formula, space group, case, method, result
NdPrTe₂, "R-3m, rhombohedral", -, r2SCAN+rVV10, formation energy -1.70 eV per atom
In₄Se₃, "Pnnm, orthorhombic", "temperature: 600, bands: hse06, carriers: electrons, doping: 19", "strained cells' levels (r2SCAN, without spin-orbit coupling)", electrons' deformation potential 2.1 eV
FePtSb6, Pn-3, -, r²SCAN, volume 24.6 Å³ per atom
ordered BeSe₀.₅S₀.₅, "P-4m2, tetragonal", -, r²SCAN, computed band gap 3.00 eV